Calculated properties

With r2SCAN, we obtain for the F–H complex (F<sub>O</sub>–H<sub>i</sub>) in romarchite (tin monoxide) (charge +2) (remark: such values missed their lab check, which had only other elements) an initial-state Sn 3d binding-energy shift from the perfect crystal (one atom 3.8 Å from the defect's centre) of 0.40 eV and an initial-state Sn 3d binding-energy shift from the perfect crystal (one atom 4.1 Å from the defect's centre) of 0.56 eV.

Calculations on the vacancy–vacancy complex (V<sub>C</sub>–V<sub>C</sub>) in diamond (carbon) (net spin 1 μB at charge +1 and 2 μB at charge 0) with r2SCAN (remark: the spin is unsure; such energies were too low in their lab check) yield a vertical emission energy if radiative (electron capture at charge +1) of 3.59 eV, a vertical photoionization energy (electron release from charge 0) of 3.82 eV, a vertical emission energy if radiative (hole capture at charge 0) of 0.54 eV and a vertical photoionization energy (hole release from charge +1) of 0.77 eV.

Calculations on the protolytic elimination of HF from Ru(CH<sub>3</sub>O)F<sub>4</sub> + CH<sub>3</sub>OH to form Ru(CH<sub>3</sub>O)<sub>2</sub>F<sub>3</sub> in the gas phase with collision-limit rate theory on PBE0-D3(BJ)//ωB97X-D3(BJ) (remark: the same calculation in ωB97M-V missed its lab check on rates; no saddle was found, and the real rate may be far lower; a ground state's spin is unsure; needs a change of spin, so may be far slower) yield a log10 of an upper bound on the rate constant in cm³ molecule⁻¹ s⁻¹ (100 °C, quartet path, high-pressure limit) of -9.5, a log10 of an upper bound on the rate constant in cm³ molecule⁻¹ s⁻¹ (200 °C, quartet path, high-pressure limit) of -9.7, a log10 of an upper bound on the rate constant in cm³ molecule⁻¹ s⁻¹ (300 °C, quartet path, high-pressure limit) of -9.8 and a log10 of an upper bound on the rate constant in cm³ molecule⁻¹ s⁻¹ (400 °C, quartet path, high-pressure limit) of -9.9.

Calculations on self-trapped holes (a peroxide at charge +2) in amorphous InGaZnO4 (cooled at 270 K/ps) (on atoms within a few Å of an O site at the top of the valence band, originally bonded to Zn at 1.94 Å, Zn at 1.99 Å, Zn at 2.00 Å, In at 2.22 Å, Fermi level at the conduction band minimum, against the perfect film) with HSE06 (relaxed in HSE06) (remark: a learned potential made the glass; not checked against measurements, and a related check on crystals missed; one site in one model) yield a formation energy (charge +2) of 2.63 eV.

Calculations on the Mg interstitial in boron nitride (BN) [F-43m, #216] (neutral, 1e20 defects/cm³) with PBEsol (partly with r²SCAN force constants) + T-matrix and Boltzmann transport (remark: the same calculation in r2SCAN missed its lab check; from a small supercell, whose images affect the defect strongly) yield a lattice thermal conductivity at 200 K of 455 W/(m K), a lattice thermal conductivity at 400 K of 221 W/(m K) and a lattice thermal conductivity at 600 K of 190 W/(m K).

With r²SCAN+rVV10, we obtain for the etch step (*Ge)3GeBr + HF(g) → (*Ge)2GeBrF + *GeH (HF breaking the Ge-Ge back bond) on mono-H-terminated Ge(111), one H per top-layer Ge (1.25 nm² cell) a length of the new Ge-F bond in the product of 1.77 Å and a length of the new Ge-H bond in the product of 1.55 Å.

Calculations on amorphous Cu60Zr40 with r2SCAN (remark: not checked against measurements; a learned potential made the glass) yield a density of 7.67 g/cm³ and a rough bulk modulus of 130 GPa.

With r2SCAN, we obtain for Cr at the Ti position in pentatitanium trisilicide (Ti<sub>5</sub>Si<sub>3</sub>) [P6<sub>3</sub>/mcm, #193] (the lowest of the inequivalent sites) a magnetic moment of Cr of 0 μB, a relaxation volume of -7.6 Å³, a shortest Cr-Ti distance of 2.50 Å and a shortest Cr-Si distance of 2.55 Å.

With DD-PBE0 on HSE06 geometries, we obtain for a pair made of Si on the C site and vanadium at the Si position in 4H-silicon carbide (4H polytype, charge +2, spin 1/2, on the hexagonal site of C and the hexagonal site of Si, about Cs symmetry, nucleus: V with 4 C at 2.14 to 2.39 Å and 6 Si at 2.17 to 2.64 Å, part of the defect and with the most spin) (remark: not checked against measurements) a quadrupole coupling eQVzz/h of ⁵¹V of -5.28 MHz.

With PBEsol ΔSCF on r²SCAN+rVV10 geometries, we obtain for a C atom (in C6H18HfN3; bonded to 3 H and N; one of 6 alike) of the adsorbed product of the step O-H* + Hf(NMe2)4 → O-Hf(NMe2)3* + HNMe2 on GaAs (110) face with all top gallium sites singly occupied by OH and all top arsenic sites singly occupied by hydrogen (coverage 0.74 per nm²) (remark: not checked against measurements; the surface is metastable, as it has a lower form; the product may have lower forms) a core-level C 1s binding-energy shift (relative to C bonded to 3 H and N in gaseous Hf(NMe2)4, a mean over 8 such atoms) of -0.82 eV.

Calculations on C diffusing interstitially in cobalt (Co) [P6<sub>3</sub>/mmc, #194] (ferromagnetic, in the fastest direction, within the (001) plane) with PBEsol + harmonic transition-state theory on rescaled RPBE geometries and vibrations (remark: the same calculation in RPBE missed its lab check on diffusivities) yield a log10 of the diffusivity in m²/s (100 °C) of -24.8, a log10 of the diffusivity in m²/s (400 °C) of -16.2, a log10 of the diffusivity in m²/s (800 °C) of -12.3, an activation energy of diffusion (Arrhenius slope at 400 °C) of 1.42 eV and a log10 of the diffusion prefactor D0 in m²/s (400 °C) of -5.6.

With transition-state theory with Eckart tunneling on r²SCAN-D4//ωB97X-D3(BJ), we obtain for the gas-phase ligand exchange Nb(CH3)3F2 + Al(CH3)3 → Nb(CH3)4F + Al(CH3)2F (remark: not checked against measurements) a log10 of the rate constant in cm³ molecule⁻¹ s⁻¹ (100 °C, high-pressure limit) of -19.3, a log10 of the rate constant in cm³ molecule⁻¹ s⁻¹ (200 °C, high-pressure limit) of -18.4, a log10 of the rate constant in cm³ molecule⁻¹ s⁻¹ (300 °C, high-pressure limit) of -17.7 and a log10 of the rate constant in cm³ molecule⁻¹ s⁻¹ (400 °C, high-pressure limit) of -17.2.

Calculations on the Mn–vacancy complex (Mn<sub>Ga</sub>–V<sub>N</sub>) in gallium nitride (GaN) (charge +1, spin 2, about Cs symmetry, nucleus: Ga with 4 N at 1.94 to 1.98 Å, 3.19 Å from the atom with the most spin, mean of 2 alike) with r²SCAN on HSE06 geometries yield a quadrupole coupling eQVzz/h of ⁶⁹Ga of 9.10 MHz and a net spin on the atom (in its Voronoi cell) of 0.011 electrons.

With r2SCAN, we obtain for an In atom (with a share of the trapped electrons; neighbours O at 2.15, 2.17, 2.19 and 2.33 Å; nearest metal In at 2.78 Å; 1.99 Å from the defect) at an O vacancy holding one H (charge -1; as H on metal; the missing O was bonded to 2 In and 1 Zn; nearest metals In at 1.4 Å, In at 2.0 Å, Zn at 3.1 Å, Zn at 3.2 Å and In at 3.7 Å) in amorphous indium zinc oxide with an atomic In:Zn ratio of 2:1 (remark: such values missed their lab check, which had only other elements; a learned potential made the glass; metals trap two of the electrons, and in HSE06 such forms are almost never as stable as charge +1; includes a lasting rearrangement of the glass) a quadrupole coupling C_Q of ¹¹⁵In of -306 MHz and a field-gradient asymmetry η of 0.49.

With PBEsol on HSE06 geometries, we obtain for the Mg–vacancy complex (Mg<sub>In</sub>–V<sub>P</sub>) in indium phosphide (InP) (charge +1, spin 1/2, about C3v symmetry, nucleus: P with 4 In at 2.52 to 2.59 Å, 2.52 Å from the atom with the most spin, mean of 6 alike) (remark: this charge is never the stable one; the isotropic part lacks core polarization; in a test radical the isotropic part was over 25% off the all-electron value) an isotropic ³¹P hyperfine coupling a of 9.66 MHz and an axial ³¹P hyperfine coupling b (A∥ = a + 2b) of 5.15 MHz.

Calculations on Ti on Hf's site next to a vacancy of Hf in HfSiO4 [I41/amd] (charge -2, atom: O with 1 O at 1.49 Å, 1 Si at 1.71 Å and 1 Hf at 2.32 Å, 2.3 Å from the defect) with r2SCAN yield a Bader charge of O (ground state) of -0.86 e and a change in the Bader charge of O (from the perfect crystal) of 0.62 e.